Simulation summary

Sn6SiS4O4 (F-43m)
functional: rVV10
remark: doubtful: the cell and its end members may not have kept one structure
excess enthalpy over a mechanical mixture of F-43m Sn6SiO8 and F-43m Sn6SiS8: 43.41 meV per atom